First-principles data

formula  case  theory  remark  ¹⁷O quadrupolar coupling constant C_Q [MHz]
amorphous phase of InGaZnO4 (3 K/ps quench)  O atom (bonded to 2 In, 1 Ga and 1 Zn; 3.73 Å from the defect) at an O vacancy (charge 0; the missing O was bonded to 1 In, 1 Ga and 1 Zn; nearest metals In at 1.7 Å, Zn at 2.0 Å, Ga at 2.1 Å, Zn at 2.8 Å and Ga at 3.1 Å)  HSE06 on r2SCAN geometries  such values missed their lab check; a learned potential made the glass; it may ionize in a larger cell  3.17